Computed values

Nb3Ru [Cmcm], +1% biaxial strain in the (001) plane / PET-OMAD-S (machine-learned potential) / volume: 16.5 Å³ per atom
NbV5 [P-3m1], +1% uniaxial strain along [0001] / r2SCAN meta-GGA / density of states within about 0.2 eV of the Fermi level: 1.574 states/eV per atom / energy relative to the unstrained cell: 0.626 meV/atom / uniaxial stress, positive in tension: 0.858 GPa
CdH₆Sr₂ [P3̄m1], lattice parameters set to Sr₂MgH₆ values / SevenNet-0 (machine-learned potential) / elastic constant C44: 28.91 GPa / Poisson's ratio (Hill average): 0.297 / longitudinal speed of sound in a polycrystal: 4.162 km/s / transverse speed of sound in a polycrystal: 2.236 km/s / elastic Debye temperature: 322.7 K
Ir7Pd2 [P-62m] / DFT (PBEsol) (remark: without LO-TO splitting) / highest zone-center phonon: 227 cm⁻¹
C₁₀H₁₂As₂O₄ [P1̄] / HSE06+D3(BJ) / volume: 10.9 Å³ per atom
SnSTe [F-43m] / HSE06 hybrid DFT / longitudinal speed of sound in a polycrystal: 3.475 km/s / transverse speed of sound in a polycrystal: 1.992 km/s / elastic Debye temperature: 214.3 K
Fe₄V₅W [P4/mmm] / rVV10 / calculated band gap: 0.00 eV
silicon(IV) selenide [P3̄m1] / PBEsol+D3(BJ) / calculated band gap: 0.46 eV; vs lab value: SiSe2 (phase not stated): band gap 2.4 eV
Ge₄MgSr₄Zn₃ [C2/m] / PET-OMat-S (machine-learned potential) / shear modulus (Hill average): 28.42 GPa / Young's modulus (Hill average): 68.19 GPa / highest zone-centre vibration of the computed cell: 297.1 cm⁻¹ / energy relative to the Imm2 order: -0.281 meV/atom / Poisson's ratio (Hill average): 0.200 / longitudinal speed of sound in a polycrystal: 4.046 km/s
MgCdZn5O7 [R3m] / r2SCAN meta-GGA / electron effective mass: 0.21 electron masses
Ni₄Pd₂ReZn [P4̄m2] / MACE-MPA-0 (machine-learned potential) / volume: 12.9 Å³ per atom
ordered Cd₀.₅Zn₀.₅Te [R3m] / PET-OMat-S (machine-learned potential) / volume: 32.9 Å³ per atom